DFT results

rhombohedral ScZnGaO$_4$ (R3m), keeping the ScZnAlO$_4$ lattice
functional: LDA
⟨d$_{NN}$⟩: 1.919 Å
average distance from the Ga site to its 5 nearest neighbors: 1.878 Å

monoclinic Nb$_2$W$_2$S$_7$Se (Pm), -3.6% uniaxial deformation along [100], cell otherwise fixed
functional: PBE+D3(BJ)
⟨d$_{NN}$⟩: 2.417 Å
d$_{min}$(Se–first shell): 2.520 Å
longest Se–neighbour distance in the first coordination sphere: 2.567 Å

rhombohedral CuSbS$_2$ (copper antimony disulfide) (R-3m), keeping the CuSbSe$_2$ lattice
functional: PBEsol
⟨d$_{NN}$⟩: 2.697 Å
average distance from the S site to its 6 nearest neighbors: 2.744 Å

monoclinic CrPdOSe (Cm), [010]–[100] shear strain: +1.12%
functional: LDA
⟨d$_{NN}$⟩: 2.058 Å
d$_{min}$(Se–first shell): 2.334 Å
longest Se–neighbour distance in the first coordination sphere: 2.423 Å

orthorhombic Ba$_2$SrHf$_3$O$_9$ (Cmmm), keeping the Ba$_2$SrTi$_3$O$_9$ lattice
functional: PBE
⟨d$_{NN}$⟩: 2.154 Å
average distance from the Hf site to its 6 nearest neighbors: 1.996 Å

NdPt5 (P6/mmm), +2% uniaxial strain along [0001], other dimensions held
functional: PBE
⟨d$_{NN}$⟩: 2.791 Å
d$_{min}$(Nd–first shell): 3.126 Å
longest Nd–neighbour distance in the first coordination sphere: 3.527 Å

tetragonal ZnCr$_2$O$_4$ (zinc chromite) (I4$_1$/amd), (001) plane strained biaxially by +2.25%, remaining dimensions unchanged
functional: PBEsol
⟨d$_{NN}$⟩: 1.997 Å
d$_{min}$(Cr–first shell): 1.998 Å
longest Cr–neighbour distance in the first coordination sphere: 2.009 Å

tetragonal BaSc$_2$HfO$_6$ (I-42m), keeping the BaAl$_2$HfO$_6$ lattice
functional: PBEsol
⟨d$_{NN}$⟩: 2.018 Å
average distance from the Sc site to its 6 nearest neighbors: 1.965 Å

orthorhombic CoPt$_2$Ni (Pmmm), (001) plane strained biaxially by -4.5%, remaining dimensions unchanged
functional: PBEsol
⟨d$_{NN}$⟩: 2.526 Å
d$_{min}$(Ni–first shell): 2.529 Å
longest Ni–neighbour distance in the first coordination sphere: 2.669 Å

Sc4SiOCl4, sheet
functional: PBEsol
⟨d$_{NN}$⟩: 2.467 Å
thickness d from the bottommost to the topmost atom: 6.087 Å
lattice constant a: 3.493 Å
lattice parameter b: 6.144 Å
average distance from the Si site to its 6 nearest neighbors: 2.527 Å

YSc2AlN4 (I-4m2), +1.5% uniaxial strain along [100], other dimensions held
functional: PBE
⟨d$_{NN}$⟩: 2.190 Å
d$_{min}$(Y–first shell): 2.298 Å
longest Y–neighbour distance in the first coordination sphere: 2.332 Å

ZrN (P63/mmc), +1.6% biaxial strain in the (0001) plane, other dimensions held
functional: PBEsol
⟨d$_{NN}$⟩: 2.302 Å
d$_{min}$(Zr–first shell): 2.302 Å
longest Zr–neighbour distance in the first coordination sphere: 2.302 Å